| compound | case | method | result |
|---|---|---|---|
| initially bare TiN(100), then modified (N replaced by 2 O: 5.6 per nm²) | recoil ejection of O from the surface, kick along the outward normal to the O atom, which has 2 O-Ti bonds to the surface and lies 0.02 Å below the highest atom, 0.71 nm² cell at 0 K, one trajectory after a recoil of 11.93 eV | r²SCAN molecular dynamics | rise of the O (at 4.6 fs) 0.54 Å; rise of the O (at 9.68 fs) 1.07 Å; rise of the O (at 14.42 fs) 1.51 Å; rise of the O (at 20.62 fs) 2.03 Å; rise of the O (at 27.34 fs) 2.53 Å; rise of the O (at 34.65 fs) 3.01 Å |
| bare α-quartz SiO2(0001), closed by siloxane bridges | recoil ejection of O from the surface, kick along the outward normal to the O atom, which has 2 O-Si bonds to the surface and is outermost, 1.44 nm² cell at 0 K, one trajectory after a recoil of 10.5 eV | r²SCAN molecular dynamics | rise of the O (at 4.93 fs) 0.54 Å; rise of the O (at 10.93 fs) 1.06 Å; rise of the O (at 20.11 fs) 1.56 Å; rise of the O (at 33.93 fs) 2.04 Å; rise of the O (at 54.65 fs) 2.52 Å |
| bare wurtzite ZnO(10-10) | recoil ejection of O from the surface, kick along the outward normal to the O atom, which has 3 O-Zn bonds to the surface and is outermost, 1.34 nm² cell at 0 K, one trajectory after a recoil of 7.07 eV | r²SCAN molecular dynamics | rise of the O (at 5.95 fs) 0.54 Å; rise of the O (at 12.71 fs) 1.07 Å; rise of the O (at 19.88 fs) 1.50 Å; rise of the O (at 30.82 fs) 2.01 Å; rise of the O (at 43.82 fs) 2.50 Å; rise of the O (at 61.75 fs) 3.03 Å |